Calculated properties

r²SCAN run on Ta in No. 221, treated as non-magnetic finished: ρ_calc = 16.48 g/cc, cohesive energy of the solid = 7.90 eV atom⁻¹, electronic DOS g(EF) = 1.278 per eV per atom [experiment: Ta (bcc, Im-3m): density 16.65 g/cm³, cohesive energy 8.1 eV per atom]
r²SCAN run on Cd11GaC12N24(33-1) slab in No. 12 finished: surface energy = 0.32 J m⁻²